DFT results

* InGaZnO4 (P2/m), Al on Ga's site next to N on O's site, Ga and Zn ordered in rows, charge +2, C1 but nearly Cs symmetry, local vibrational mode: the highest of 4 found about its light atoms, mainly a stretch of O-N: r2SCAN (remark: its lab check passed, but had no case like this; the defect has a further local mode, which wasn't calculated) harmonic ¹⁴N → ¹⁵N isotope shift for the defect N atom -17.7 cm^-1, harmonic wavenumber shift Δν for ¹⁸O-for-¹⁶O substitution at one oxygen atom 1.40 Å from the defect's nitrogen -25.5 cm^-1
* w-Zn0.67Mg0.33O with 12.5% Ga and 6.25% compensating vacancies on the cation sublattice, fully relaxed, single Zn23Mg16Ga6O48 SQS: PBEsol (remark: not checked against measurements) unit-cell dimension a 3.255 Å, unit-cell dimension along the c axis 5.107 Å
* amorphous SiO2 with 4.1 OH per nm², etch step (*O)2SiF2 + CHF3(g) → (*O)SiF3 + *OCHF2 (CHF3 breaking the Si-O back bond; once the site has reacted with 1 HF), at the Si that starts bonded to F at 1.57, F at 1.58, O at 1.60 and O at 1.61 Å, whose 1.61 Å bond breaks, 1.45 nm² cell: r²SCAN+rVV10 (remark: one patch of a glass that a learned potential made; one site of one small amorphous model; the saddle may be that of another motion; the surface is metastable, as it has a lower form; so low a frequency is only rough) lower bound on the imaginary frequency of the transition state 105 cm^-1
* NiCl2(10-14) with an extra NiCl2 formula unit, reaction Ni(py)2* + 2 Cl* → NiCl2(py)2(g) (py = pyridine) at the added Ni atom (originally bonded to 4 Cl), simulation cell with a 1.44 nm² cross-section parallel to the surface: RPBE//r²SCAN+rVV10 (remark: not checked against measurements; a structure isn't fully relaxed; another spin state is close in energy) energy change on desorption of the etch product -0.15 eV
* the 180° domain wall on (100) in tetragonal KNbO3, at -2% biaxial strain across the polar axis: r²SCAN+rVV10 mean bond distance around Nb atoms in the domain interior 2.004 Å, mean bond distance around K atoms in the domain interior 2.824 Å, ⟨d(Nb)⟩ at the DW 2.004 Å, ⟨d(K)⟩ at the DW 2.824 Å, mean bond length about K atoms at the energy maximum along the wall-migration path 2.824 Å, mean bond length about Nb atoms at the energy maximum along the wall-migration path 1.996 Å
* Al (Fm-3m), cleavage through a sheet of Nb on Al sites in the (111) plane, 3.63 Nb per nm² or 1 per 4 primitive cells of the plane, neutral cell, cut between atomic planes 2.30 Å apart: RPBE on rescaled r²SCAN geometries (remark: not checked against measurements) relaxed cleavage energy (sum over both faces) 1.72 J m-2
* wurtzite GaN with B on 6.25% of the cation sites, stress-free, one quasi-random Ga45B3N48 cell, lowest unconstrained path found for polarization reversal in 48 formula units: r²SCAN+rVV10 average volume per cation in the transition-state structure 22.35 Å^3, c/a ratio at the saddle point 1.648, computed VBM–CBM gap (at the transition state) 2.38 eV
* amorphous HfO2 with 6.7 F per nm², reaction Hf(CH3)3* + F* + Al(CH3)3(g) → Hf(CH3)4* + AlF(CH3)2(g) at a top Hf atom (originally bonded to 5 F and 1 O), 1.19 nm² cell: ωB97M-V//r²SCAN+rVV10 (remark: not checked against measurements; a state may be metastable; one patch of a glass that a learned potential made; the surface is metastable, as it has a lower form) energy of reaction for ligand uptake 1.15 eV
* the reaction W(CO)2* → W(CO)* + CO* on Si-terminated tetragonal WSi2(112): RPBE//rev-vdW-DF2 (remark: this method puts whole depositions too far uphill) reaction energy for separately adsorbed reactants and products 1.43 eV
* clean Si(001)-2×1, strained by −3.0% in its plane, reaction Al (adatom) + Si (top layer) → Al (top layer) + Si (adatom) (incorporation of an adatom), 2.22 nm² cell: HSE06-D3(BJ)//r²SCAN+rVV10 (remark: not checked against measurements; includes a rearrangement of the surface) incorporation energy ΔE (exothermic negative) 0.00 eV
* gaseous RuCpMe(CO)2⁻, doublet, anion of: dicarbonyl(cyclopentadienyl)(methyl)ruthenium: ωB97X-D3(BJ) Hirshfeld charge on Ru 0.30 e, Hirshfeld charge of the cyclopentadienyl ligand -0.41 e, Hirshfeld charge on the CH₃ ligand -0.27 e, lowest CO ligand charge (Hirshfeld) -0.37 e, highest Hirshfeld charge on any carbonyl ligand -0.25 e, Hirshfeld ρs(Ru) 0.33
* the gas-phase dissociative ionization e⁻ + Si(vinyl)F3 → SiF3 + C2H3⁺ + 2 e⁻: CCSD(T)//ωB97X-D3(BJ) (remark: not checked against measurements) 0 K thermochemical limit for the reaction 13.27 eV